Relaxed structures from a DFT study of these cases:
- C on O's site with added H near the interface of amorphous HfO2 on amorphous InGaZnO4
- C on O's site near the interface of amorphous HfO2 on amorphous InGaZnO4

They can include metastable forms and reference structures, such as a clean host or a free molecule. Learned potentials proposed many of the starting structures, and made any amorphous part.

A periodic cell (CGa20Hf40In20O159Zn20, charge +3, net moment 1 μB), relaxed in r2SCAN:
260
Lattice="11 0 0 0 11 0 0 0 26.3517" pbc="T T T"
O 7.839 1.034 0.047
O 6.058 8.398 0.118
In 1.789 9.322 0.23
O 4.513 5.646 0.409
O 5.18 0.066 0.461
Ga 0.955 4.442 0.74
In 9.437 2.261 0.822
O 3.438 8.197 0.782
O 10.45 5.678 0.947
Zn 5.269 2.021 0.976
O 0.304 8.032 1.19
Zn 7.061 7.641 1.641
O 7.631 9.781 1.557
O 7.245 5.523 1.732
In 1.909 1.114 1.812
In 4.787 9.575 1.836
In 9.704 9.653 1.837
O 0.726 10.401 1.826
O 1.938 5.546 2
Zn 7.265 0.608 2.052
O 0.977 3.02 2.076
O 3.71 2.117 2.172
In 3.865 6.447 2.2
O 6.707 2.46 2.292
Ga 9.059 5.598 2.26
O 8.866 7.543 2.378
Ga 0.753 6.872 2.55
O 9.264 0.93 2.589
O 9.285 3.742 2.646
Zn 6.242 4.232 2.821
O 5.43 7.789 2.821
Zn 2.886 3.692 2.925
O 3.15 10.448 2.926
O 4.524 4.694 3.405
O 5.828 10.882 3.362
O 1.849 8.024 3.513
Ga 1.398 9.87 3.583
Zn 4.215 0.954 3.718
O 10.529 6.032 3.707
Zn 8.121 2.57 3.813
In 0.116 3.94 3.825
O 10.335 9.457 3.999
O 1.183 0.779 4.113
In 10.124 0.594 4.558
O 1.987 4.068 4.645
O 7.74 6.081 4.615
In 9.203 7.664 4.559
O 3.781 6.687 4.658
In 5.894 7.272 4.801
Ga 6.843 10.439 4.797
O 6.771 3.358 5.026
O 7.394 8.743 5.045
O 8.113 0.782 5.199
O 10.123 2.754 5.191
Ga 2.878 8.12 5.173
O 3.733 1.873 5.353
In 3.741 4.716 5.52
O 1.874 9.585 5.553
Ga 7.268 4.872 5.929
Zn 5.452 2.199 6.025
In 1.996 0.852 6.109
O 5.908 0.124 6.247
O 5.611 5.655 6.303
O 4.544 8.492 6.407
O 10.851 0.007 6.497
Zn 0.147 9.11 6.55
Ga 10.524 3.103 6.945
C 1.689 7.229 6.858
Ga 7.691 0.99 7.065
Ga 4.764 10.121 7.302
O 0.059 4.812 7.389
O 8.385 4.932 7.394
Ga 9.775 6.238 7.493
O 0.991 2.095 7.631
O 3.334 4.415 7.563
O 6.438 2.263 7.687
Zn 5.299 7.074 7.664
O 3.094 10.841 7.676
O 9.145 2.185 7.784
O 1.923 7.117 7.97
O 8.429 10.594 8.012
Zn 1.637 4.771 8.421
In 10.327 0.433 8.497
O 7.006 7.335 8.551
O 0.571 9.461 8.665
In 7.766 3.471 8.92
O 5.65 10.357 8.883
Zn 2.034 2.135 9.231
Ga 4.286 4.461 9.226
O 4.405 6.391 9.215
In 7.465 9.214 9.193
Ga 2.343 9.994 9.177
O 10.203 6.686 9.29
Zn 5.467 1.302 9.393
O 3.934 2.628 9.576
O 3.566 8.838 9.908
O 6.092 4.485 9.963
Ga 10.839 8.348 10.018
O 2.345 5.268 10.171
O 2.087 0.396 10.272
O 7.111 1.943 10.268
O 10.056 0.943 10.444
In 6.277 6.615 10.47
Ga 3.074 7.07 10.526
O 9.218 9.075 10.523
O 8.955 3.954 10.598
Ga 9.598 5.677 10.756
O 1.348 2.678 10.994
O 1.326 7.874 11.023
O 6.425 8.769 11.031
Ga 4.813 9.75 11.071
O 5.016 0.563 11.247
In 8.244 0.631 11.358
O 8.134 6.458 11.53
Zn 0.623 0.6 11.599
In 3.418 1.797 11.606
Zn 6.761 3.345 11.694
Ga 1.683 4.327 11.732
O 4.49 6.689 11.81
O 10.951 5.155 11.889
O 3.484 3.845 12.225
In 9.813 3.215 12.458
In 8.535 8.429 12.484
O 0.229 9.921 12.552
O 4.127 9.311 12.741
O 7.889 2.146 12.888
Ga 4.46 5.204 12.868
Ga 0.998 8.29 12.932
O 8.069 10.478 13.025
O 6.191 4.534 13.126
O 10.719 1.536 13.215
O 2.599 0.956 13.311
O 10.33 7.445 13.308
O 1.96 6.661 13.428
Zn 5.472 8.238 13.488
O 1.119 3.889 13.602
Zn 7.73 5.796 13.705
O 7.177 7.618 13.796
Zn 10.184 10.674 13.934
O 9.335 4.597 13.99
Hf 0.171 5.712 14.118
Zn 3.185 10.236 14.109
Hf 1.381 2.07 14.449
Hf 7.396 0.984 14.63
O 4.25 5.529 14.694
O 1.778 8.815 14.728
O 5.634 2.276 15.023
Hf 2.947 7.113 15.254
O 4.658 8.225 15.315
Hf 5.651 4.252 15.398
O 8.923 10.882 15.407
O 0.628 0.305 15.511
O 8.395 2.363 15.747
O 7.317 5.231 15.697
O 6.037 10.856 15.722
O 2.858 2.624 15.799
O 1.631 5.61 15.847
O 0.08 2.8 15.924
O 10.182 6.025 15.907
O 3.283 10.71 16.003
Hf 9.161 4.28 16.201
Hf 4.441 1.246 16.398
Hf 9.986 1.155 16.567
Hf 1.279 9.732 16.715
Hf 5.793 9.047 16.77
O 7.485 8.091 16.931
O 2.358 7.84 17.123
O 10.762 8.276 17.142
O 5.35 4.291 17.331
Hf 1.739 3.46 17.377
Hf 0.58 6.441 17.452
O 10.878 4.354 17.64
O 10.465 10.628 17.843
O 5.063 7.412 17.899
O 5.73 1.491 18.008
O 8.299 4.636 17.974
Hf 6.753 6.141 18.123
Hf 9.016 8.796 18.142
O 3.574 2.131 18.204
O 9.426 2.024 18.32
O 2.249 10.242 18.344
O 2.118 5.164 18.541
O 5.096 9.92 18.543
O 1.215 2.04 18.602
O 7.938 10.469 18.584
Hf 3.527 8.484 19.01
Hf 5.239 3.287 19.173
O 8.125 7.203 19.18
Hf 9.83 3.842 19.329
O 10.593 6.109 19.327
Hf 9.634 0.456 19.664
Hf 2.594 0.807 19.691
O 5.847 5.311 19.686
O 1.65 7.775 19.687
Hf 6.283 0.195 19.827
O 9.961 8.93 19.988
O 6.859 2.524 20.108
O 4.574 1.274 20.39
Hf 1.405 5.769 20.381
O 0.494 0.2 20.59
O 8.636 4.819 20.573
O 2.984 9.916 20.621
O 0.452 4.027 20.715
O 4.257 7.596 20.664
O 9.66 2.247 20.798
O 4.141 3.849 20.766
Hf 9.271 6.735 20.913
O 8.09 0.192 20.967
Hf 0.786 9.13 21.047
O 2.276 1.983 21.374
O 5.976 9.915 21.448
Hf 4.696 5.729 21.591
Hf 7.55 3.524 21.728
O 0.18 7.033 21.754
Hf 0.387 2.244 21.869
O 7.895 7.845 21.852
O 2.562 5.931 22.001
Hf 4.117 2.332 22.314
O 6.541 5.205 22.271
Hf 4.161 9.208 22.269
Hf 7.927 9.786 22.426
O 2.08 8.69 22.614
O 10.084 9.564 22.586
O 4.016 0.207 22.845
O 6.158 2.392 22.829
O 9.002 5.698 22.897
O 5.088 7.401 23.105
O 4.178 4.284 23.19
O 8.666 2.956 23.318
O 0.615 0.837 23.458
O 0.381 3.415 23.527
Hf 1.553 6.956 23.465
Hf 7.292 6.727 23.552
O 8.528 0.111 24.032
O 7.291 8.748 24.137
O 3.253 2.134 24.288
Hf 9.698 4.458 24.382
Hf 10.414 10.45 24.392
O 6.12 0.279 24.539
Hf 7.256 2.01 24.591
O 0.124 6.044 24.643
O 3.927 9.257 24.572
O 2.979 6.329 24.731
O 5.939 5.828 24.848
Hf 4.123 0.246 24.862
O 0.628 8.651 24.918
Hf 1.188 2.126 24.996
Hf 4.05 4.316 25.154
O 8.533 6.343 25.315
Hf 4.614 7.402 25.311
O 5.582 2.986 25.661
O 8.26 3.598 25.704
Hf 7.26 10.023 25.788
O 10.771 0.895 25.919
Hf 10.207 7.303 25.921
O 10.791 3.43 25.985
O 2.303 3.713 26.027
O 9.325 9.272 25.955
O 2.376 0.388 26.113
Zn 6.967 4.981 26.25

A periodic cell (CGa20Hf40In20O159Zn20, charge +3, net moment 1 μB), relaxed in r2SCAN:
260
Lattice="11 0 0 0 11 0 0 0 26.3517" pbc="T T T"
O 7.8 1.035 0.032
O 5.991 8.411 0.126
In 1.784 9.345 0.154
O 4.481 5.64 0.386
O 5.149 0.087 0.462
Ga 0.958 4.407 0.744
In 9.414 2.254 0.769
O 3.392 8.2 0.777
O 10.482 5.688 0.949
Zn 5.228 2.039 0.959
O 0.238 8.1 1.121
O 7.609 9.794 1.549
Zn 6.918 7.489 1.562
O 7.145 5.417 1.699
In 9.704 9.783 1.711
In 1.921 1.154 1.785
In 4.805 9.557 1.824
O 0.748 10.421 1.799
Zn 7.218 0.624 2.019
O 1.891 5.537 2.003
O 0.954 3.032 2.115
Ga 8.977 5.501 2.106
In 3.793 6.468 2.14
O 8.782 7.448 2.09
O 3.698 2.186 2.198
O 6.652 2.474 2.305
Ga 0.604 6.833 2.398
O 9.268 0.923 2.506
O 9.259 3.712 2.64
O 3.174 10.483 2.84
Zn 6.115 4.223 2.896
O 5.349 7.752 2.868
Zn 2.855 3.722 3.012
O 1.713 7.954 3.406
O 5.806 10.907 3.36
O 4.439 4.828 3.479
Ga 1.504 9.874 3.496
Zn 4.211 0.982 3.706
O 10.406 6.072 3.661
Zn 8.041 2.588 3.799
In 0.076 4.005 3.839
O 10.208 9.468 3.943
O 1.213 0.761 4.079
In 8.969 7.704 4.181
In 10.141 0.694 4.45
O 1.935 4.126 4.707
O 7.619 6.153 4.657
Ga 6.843 10.493 4.782
In 5.734 7.374 4.933
O 7.362 8.79 4.943
O 6.715 3.377 5.019
O 3.659 6.763 5.007
O 8.12 0.838 5.154
O 10.161 2.781 5.22
Ga 2.279 7.804 5.178
O 3.729 1.838 5.375
O 1.825 9.53 5.434
In 3.682 4.756 5.635
Ga 7.222 4.887 5.932
Zn 10.809 9.207 6
In 2.03 0.704 6.093
Zn 5.442 2.187 6.071
O 5.968 0.134 6.298
O 10.798 0.027 6.396
O 5.579 5.596 6.382
O 0.995 6.832 6.37
C 10.83 7.292 6.528
O 4.978 8.437 6.665
Ga 10.609 2.93 6.992
Ga 7.73 0.954 7.061
O 8.332 4.857 7.411
Ga 4.879 10.081 7.385
O 1.049 1.894 7.638
O 6.462 2.232 7.723
O 3.309 4.441 7.681
Ga 9.773 5.995 7.709
O 3.161 10.729 7.654
O 9.165 2.08 7.799
O 10.976 4.545 7.761
Zn 5.45 6.97 7.808
O 8.438 10.488 7.96
In 10.363 0.278 8.464
Zn 1.645 4.923 8.475
O 7.195 7.2 8.688
O 0.609 9.462 8.77
In 7.829 3.413 8.947
O 5.7 10.378 9.027
Zn 2.067 2.127 9.22
In 7.549 9.134 9.23
Ga 2.365 9.977 9.18
Ga 4.312 4.449 9.32
Zn 5.532 1.355 9.415
O 4.497 6.362 9.362
O 10.246 6.661 9.415
O 3.985 2.599 9.597
O 3.603 8.827 9.917
O 6.138 4.429 10.032
Ga 10.893 8.355 10.095
O 2.356 5.356 10.227
O 2.193 0.389 10.301
O 7.176 1.886 10.29
O 10.128 0.903 10.395
In 6.357 6.552 10.582
Ga 3.126 7.099 10.606
O 9.252 9.063 10.581
O 8.943 3.952 10.666
Ga 9.619 5.665 10.858
Ga 4.925 9.787 10.907
O 1.421 2.7 10.976
O 1.387 7.896 11.098
O 6.457 8.716 11.054
O 5.083 0.594 11.314
In 8.363 0.616 11.383
Zn 0.674 0.577 11.583
In 3.427 1.809 11.628
Zn 6.824 3.347 11.725
O 8.183 6.45 11.665
Ga 1.714 4.338 11.755
O 10.98 5.13 11.953
O 4.536 6.793 11.957
O 3.554 3.897 12.156
In 9.831 3.211 12.528
O 0.204 9.904 12.549
In 8.617 8.448 12.576
O 4.312 9.555 12.709
O 7.926 2.139 12.894
Ga 4.487 5.224 12.92
Ga 1.027 8.302 12.983
O 8.056 10.475 13.031
O 10.78 1.527 13.183
O 6.221 4.554 13.15
O 2.628 0.957 13.324
O 10.38 7.438 13.371
Zn 5.517 8.266 13.379
O 2.001 6.657 13.455
O 1.202 3.882 13.623
Zn 7.755 5.825 13.78
O 7.198 7.66 13.847
O 9.365 4.597 14.03
Zn 10.264 10.706 13.976
Hf 0.215 5.692 14.167
Zn 3.266 10.271 14.168
Hf 1.429 2.071 14.495
Hf 7.408 0.956 14.636
O 4.258 5.489 14.743
O 1.86 8.849 14.695
O 5.643 2.243 15.049
O 4.691 8.236 15.182
Hf 2.984 7.099 15.264
Hf 5.684 4.216 15.406
O 8.957 10.877 15.403
O 0.655 0.296 15.514
O 8.406 2.357 15.728
O 7.332 5.231 15.725
O 6.072 10.821 15.704
O 2.87 2.591 15.842
O 1.635 5.634 15.841
O 0.074 2.784 15.919
O 10.184 6.013 15.931
O 3.351 10.702 16.059
Hf 9.183 4.255 16.227
Hf 4.511 1.252 16.514
Hf 9.986 1.157 16.589
Hf 5.812 9.023 16.715
Hf 1.29 9.725 16.72
O 7.498 8.068 16.91
O 2.387 7.859 17.106
O 10.792 8.262 17.125
O 5.36 4.248 17.321
Hf 1.76 3.356 17.477
Hf 0.587 6.412 17.459
O 10.874 4.332 17.652
O 5.039 7.384 17.802
O 10.475 10.606 17.837
O 5.836 1.453 18.022
O 8.295 4.615 17.988
Hf 6.755 6.101 18.108
Hf 9.026 8.767 18.126
O 9.326 2.005 18.305
O 3.455 2.268 18.254
O 2.239 10.26 18.341
O 5.11 9.89 18.489
O 2.106 5.143 18.552
O 7.966 10.423 18.562
O 1.013 1.982 18.652
Hf 3.533 8.493 18.977
Hf 5.203 3.21 19.131
O 8.104 7.184 19.169
Hf 9.823 3.81 19.324
O 10.583 6.108 19.323
Hf 9.644 0.449 19.642
Hf 6.295 0.244 19.727
Hf 2.535 0.847 19.664
O 5.832 5.295 19.663
O 1.654 7.764 19.659
O 9.967 8.873 19.977
O 6.829 2.503 20.14
O 4.54 1.268 20.361
Hf 1.388 5.764 20.374
O 0.486 0.168 20.606
O 8.643 4.81 20.576
O 4.269 7.596 20.62
O 2.977 9.912 20.591
O 0.433 4.032 20.731
O 9.66 2.226 20.78
O 4.142 3.839 20.757
O 8.084 0.177 20.919
Hf 9.255 6.746 20.895
Hf 0.789 9.117 21.012
O 2.251 1.993 21.371
O 5.952 9.931 21.43
Hf 4.681 5.72 21.544
Hf 7.512 3.548 21.705
O 0.17 7.031 21.749
O 7.863 7.851 21.84
Hf 0.365 2.252 21.862
O 2.556 5.947 21.985
Hf 4.149 9.226 22.218
Hf 4.105 2.333 22.277
O 6.517 5.231 22.259
Hf 7.856 9.797 22.384
O 2.064 8.695 22.596
O 10.031 9.566 22.563
O 3.986 0.21 22.832
O 6.138 2.405 22.846
O 8.982 5.723 22.892
O 5.038 7.429 23.1
O 4.156 4.29 23.162
O 8.658 2.977 23.278
O 0.6 0.841 23.448
Hf 1.526 6.966 23.436
O 0.364 3.423 23.527
Hf 7.27 6.737 23.548
O 8.483 0.161 23.984
O 7.253 8.761 24.135
O 3.246 2.157 24.276
Hf 10.37 10.458 24.328
Hf 9.678 4.478 24.359
O 6.084 0.285 24.532
Hf 7.274 1.989 24.537
O 0.094 6.069 24.634
O 3.853 9.271 24.605
O 2.94 6.313 24.724
Hf 4.094 0.26 24.84
O 5.911 5.848 24.831
O 0.583 8.677 24.875
Hf 1.163 2.122 24.984
Hf 3.996 4.313 25.113
O 8.505 6.336 25.312
Hf 4.568 7.404 25.266
O 5.578 3.048 25.68
O 8.252 3.585 25.676
Hf 7.211 10.028 25.78
O 10.734 0.894 25.904
Hf 10.146 7.339 25.882
O 9.279 9.316 25.9
O 10.777 3.439 25.982
O 2.291 3.675 26.037
O 2.348 0.43 26.093
Zn 6.792 4.816 26.227

A periodic cell (CGa20Hf40In20O159Zn20, charge +4), relaxed in r2SCAN:
260
Lattice="11 0 0 0 11 0 0 0 26.3517" pbc="T T T"
O 7.828 1.054 0.06
O 6.021 8.434 0.091
In 1.732 9.352 0.189
O 5.184 0.118 0.435
O 4.403 5.734 0.424
Ga 0.918 4.375 0.714
O 3.427 8.296 0.67
In 9.5 2.205 0.799
Zn 5.237 2.045 0.947
O 10.424 5.624 0.891
O 0.177 8.041 1.139
Zn 6.888 7.388 1.46
O 7.621 9.802 1.544
O 7.153 5.368 1.616
In 9.725 9.707 1.75
In 1.928 1.124 1.849
In 4.895 9.583 1.791
O 0.793 10.344 1.863
Zn 7.271 0.628 2.045
O 0.837 2.939 2.038
O 1.836 5.447 2.006
Ga 8.977 5.466 2.098
O 8.723 7.408 2.09
O 3.697 2.238 2.184
In 3.618 6.638 2.159
O 6.602 2.434 2.391
O 9.303 0.848 2.517
Ga 0.643 6.852 2.479
O 9.226 3.674 2.644
Zn 6.075 4.231 2.771
O 5.352 7.738 2.775
O 3.291 10.538 2.795
Zn 2.897 3.815 2.92
O 1.985 7.901 3.167
O 5.875 10.886 3.37
O 4.492 4.928 3.488
Ga 1.756 9.729 3.476
Zn 4.315 1.046 3.679
O 10.418 6.05 3.656
In 0.08 3.951 3.795
Zn 8.03 2.587 3.86
O 10.135 9.327 4.005
O 1.252 0.653 4.066
In 8.889 7.627 4.182
In 10.168 0.602 4.457
O 7.632 5.977 4.533
O 1.954 4.035 4.631
In 5.708 7.1 4.728
Ga 6.826 10.375 4.826
O 3.59 6.761 4.99
O 7.202 8.614 5.016
O 8.129 0.708 5.173
O 10.181 2.715 5.189
O 6.762 3.286 5.152
O 3.763 1.823 5.369
O 1.991 9.493 5.395
In 3.652 4.73 5.588
Zn 10.985 9.103 5.886
Ga 7.268 4.843 5.955
Ga 2.899 8.058 5.98
In 2.043 0.709 6.07
Zn 5.436 2.143 6.137
O 5.944 0.029 6.328
O 5.621 5.623 6.343
O 10.865 10.922 6.369
C 0.147 7.333 6.72
O 4.523 8.438 6.821
O 1.352 7.008 6.949
Ga 10.63 2.908 6.964
Ga 7.743 0.911 7.062
O 8.395 4.905 7.416
Ga 4.825 10.131 7.492
O 1.042 1.857 7.626
O 3.357 4.439 7.628
O 0.056 4.517 7.708
Ga 9.902 5.984 7.686
O 3.106 10.763 7.702
O 9.175 2.069 7.764
O 6.473 2.165 7.761
Zn 5.45 6.966 7.769
O 8.457 10.464 7.971
In 10.39 0.245 8.425
Zn 1.712 5.048 8.405
O 7.121 7.278 8.668
O 0.618 9.462 8.815
In 7.87 3.398 8.936
O 5.718 10.375 9.067
Zn 2.045 2.154 9.217
Ga 4.348 4.44 9.279
O 4.479 6.353 9.331
In 7.549 9.169 9.287
Ga 2.353 9.989 9.255
O 10.235 6.661 9.42
Zn 5.546 1.366 9.475
O 3.971 2.621 9.58
O 3.619 8.843 9.941
O 6.169 4.438 9.983
Ga 10.892 8.346 10.117
O 2.318 5.4 10.208
O 2.19 0.42 10.338
O 7.212 1.906 10.307
O 10.137 0.885 10.361
In 6.337 6.567 10.559
Ga 3.127 7.109 10.608
O 9.253 9.051 10.613
O 8.951 3.955 10.673
Ga 9.6 5.676 10.86
O 1.391 2.723 10.971
Ga 4.904 9.812 11.008
O 1.392 7.915 11.115
O 6.451 8.729 11.112
O 5.068 0.631 11.303
In 8.397 0.631 11.394
Zn 0.658 0.59 11.578
In 3.418 1.83 11.624
Zn 6.856 3.359 11.716
Ga 1.696 4.368 11.721
O 8.155 6.452 11.663
O 4.55 6.761 11.934
O 10.966 5.162 11.961
O 3.526 3.912 12.14
In 9.853 3.232 12.533
In 8.595 8.448 12.589
O 0.227 9.925 12.567
O 4.238 9.459 12.737
O 7.948 2.15 12.909
Ga 4.486 5.207 12.912
Ga 1.035 8.318 12.993
O 8.073 10.488 13.043
O 10.776 1.528 13.184
O 6.223 4.541 13.153
O 2.648 0.981 13.343
O 10.375 7.459 13.382
Zn 5.499 8.231 13.374
O 1.999 6.667 13.465
O 1.18 3.892 13.613
Zn 7.749 5.822 13.774
O 7.188 7.656 13.879
O 9.359 4.611 14.04
Zn 10.255 10.702 13.979
Hf 0.214 5.71 14.164
Zn 3.265 10.282 14.153
Hf 1.424 2.085 14.479
Hf 7.417 0.971 14.634
O 4.257 5.483 14.735
O 1.849 8.845 14.727
O 5.649 2.251 15.049
O 4.715 8.202 15.219
Hf 2.987 7.099 15.266
Hf 5.687 4.224 15.404
O 8.956 10.881 15.414
O 0.659 0.308 15.519
O 8.412 2.364 15.739
O 7.332 5.242 15.743
O 6.069 10.834 15.713
O 2.874 2.601 15.834
O 0.079 2.798 15.922
O 1.645 5.628 15.852
O 10.194 6.023 15.94
O 3.352 10.7 16.053
Hf 9.191 4.264 16.224
Hf 4.494 1.257 16.485
Hf 9.996 1.161 16.585
Hf 5.824 9.032 16.711
Hf 1.299 9.729 16.708
O 7.505 8.067 16.914
O 2.398 7.855 17.12
O 10.802 8.271 17.13
O 5.361 4.255 17.328
Hf 1.769 3.379 17.458
Hf 0.6 6.423 17.461
O 10.884 4.338 17.655
O 5.051 7.398 17.824
O 10.477 10.612 17.841
O 5.807 1.441 18.028
O 8.305 4.618 17.995
Hf 6.78 6.103 18.1
Hf 9.039 8.776 18.123
O 3.463 2.272 18.247
O 9.348 2.01 18.308
O 2.258 10.263 18.338
O 5.126 9.885 18.506
O 1.037 1.997 18.646
O 2.119 5.147 18.556
O 7.965 10.432 18.566
Hf 3.526 8.498 18.979
Hf 5.2 3.225 19.134
O 8.12 7.186 19.165
Hf 9.837 3.812 19.327
O 10.591 6.106 19.324
Hf 9.647 0.45 19.643
Hf 6.304 0.236 19.742
Hf 2.541 0.848 19.664
O 5.848 5.301 19.669
O 1.655 7.766 19.662
O 9.966 8.883 19.978
O 6.831 2.496 20.125
O 4.546 1.268 20.355
Hf 1.396 5.759 20.376
O 0.49 0.176 20.604
O 8.647 4.812 20.577
O 4.268 7.601 20.626
O 2.973 9.918 20.597
O 0.441 4.027 20.732
O 9.665 2.227 20.775
O 4.152 3.845 20.763
O 8.088 0.18 20.93
Hf 9.262 6.748 20.893
Hf 0.795 9.12 21.011
O 2.265 1.993 21.372
O 5.957 9.93 21.435
Hf 4.684 5.731 21.554
Hf 7.52 3.533 21.691
O 0.172 7.032 21.744
O 7.859 7.844 21.836
Hf 0.375 2.237 21.859
O 2.563 5.952 21.985
Hf 4.155 9.219 22.222
Hf 4.114 2.346 22.288
O 6.519 5.21 22.276
Hf 7.886 9.789 22.392
O 2.061 8.702 22.598
O 10.035 9.557 22.565
O 4.028 0.234 22.806
O 6.152 2.415 22.851
O 8.982 5.719 22.887
O 5.066 7.401 23.079
O 8.687 2.948 23.241
O 4.157 4.296 23.183
O 0.612 0.822 23.45
Hf 1.515 6.971 23.436
O 0.398 3.406 23.513
Hf 7.258 6.739 23.539
O 8.508 0.153 24.012
O 7.265 8.765 24.122
O 3.259 2.127 24.27
Hf 9.714 4.434 24.324
Hf 10.396 10.433 24.344
O 6.112 0.298 24.524
Hf 7.305 1.985 24.529
O 3.919 9.284 24.501
O 0.085 6.049 24.617
O 2.941 6.336 24.706
Hf 4.12 0.254 24.84
O 5.867 5.853 24.856
O 0.589 8.65 24.886
Hf 1.203 2.082 24.988
Hf 4.004 4.365 25.141
O 8.46 6.341 25.299
Hf 4.552 7.441 25.271
O 8.294 3.56 25.634
O 5.59 3.088 25.695
Hf 7.255 10.04 25.771
O 10.782 0.83 25.922
O 10.786 3.381 25.93
Hf 10.126 7.295 25.881
O 9.29 9.295 25.907
O 2.295 3.688 26.02
O 2.379 0.419 26.106
Zn 6.871 4.798 26.14
